Calculated properties

Q: What does r2SCAN+rVV10 give for SnO (space group Cmcm)?
A: The ρ is 6.20 g cm⁻³, the E_compound − E_competing phases is 238 meV per atom and the cohesion energy is 4.38 eV per atom.
In the lab, SnO (P4/nmm) shows a cohesive energy of 837.1 kJ/mol (enthalpy of atomisation at 298.15 K). In the lab, SnO (tetragonal, P4/nmm) shows a density of 6.446 g/cm³ (273 K).

Q: What does r²SCAN give for BiGaO3 (space group Pcca)?
A: The ρ is 7.80 g cm⁻³, the E_compound − E_competing phases is 16 meV per atom and the cohesion energy is 4.41 eV per atom.

Q: What does rev-vdW-DF2 give for TiS2 (space group R-3m)?
A: The ρ is 3.00 g cm⁻³, the E_compound − E_competing phases is 28 meV per atom and the electronic DOS g(EF) is 0.10 per eV per atom.
Experimentally, TiS2 (P-3m1) has a density of 3.22 g/cm³ (approximate).

Q: What does r²SCAN give for Zr2Ni12P7 (space group P-6)?
A: The ρ is 7.43 g cm⁻³, the E_compound − E_competing phases is 2 meV per atom, the cohesion energy is 5.10 eV per atom and the electronic DOS g(EF) is 0.35 per eV per atom.